Simulation summary

orthorhombic rubidium calcium tribromide (RbCaBr₃) (Pnma) by r2SCAN+rVV10 -> volumetric mass density 3.55 g/cm³, decomposition energy ΔE_d (compound minus competing phases) 6 meV atom⁻¹, cohesive energy of the solid 3.71 eV/atom
monoclinic ReLa₂O₅ (C2/m) by DFT (r2SCAN) -> volumetric mass density 7.46 g/cm³, decomposition energy ΔE_d (compound minus competing phases) 15 meV atom⁻¹, cohesive energy of the solid 6.75 eV/atom
cubic Be₂NiCo (Fm3̄m) by DFT (r2SCAN) -> volumetric mass density 6.60 g/cm³, decomposition energy ΔE_d (compound minus competing phases) -4 meV atom⁻¹, cohesive energy of the solid 4.60 eV/atom, D(E_F) 0.33 per eV per atom
hexagonal Be₃Ni₂Sc (P6/mmm) by DFT (r2SCAN) -> volumetric mass density 4.71 g/cm³, cohesive energy of the solid 4.53 eV/atom, D(E_F) 0.494 per eV per atom
LiCu5Si2 (Pmm2) by DFT (r2SCAN) -> volumetric mass density 6.76 g/cm³, decomposition energy ΔE_d (compound minus competing phases) 43 meV atom⁻¹, cohesive energy of the solid 3.91 eV/atom, D(E_F) 0.26 per eV per atom
Cd3MnSe4 (P-43m) by r2SCAN+rVV10 -> volumetric mass density 5.35 g/cm³, decomposition energy ΔE_d (compound minus competing phases) 12 meV atom⁻¹, cohesive energy of the solid 3.05 eV/atom
Pd(AsF6)2 (P-1) by r2SCAN+rVV10 -> volumetric mass density 4.38 g/cm³, decomposition energy ΔE_d (compound minus competing phases) -52 meV atom⁻¹, cohesive energy of the solid 3.55 eV/atom
monoclinic ordered Na₀.₅Li₀.₅NiO₂ (C2/m) by r2SCAN+U -> volumetric mass density 4.82 g/cm³, decomposition energy ΔE_d (compound minus competing phases) 8 meV atom⁻¹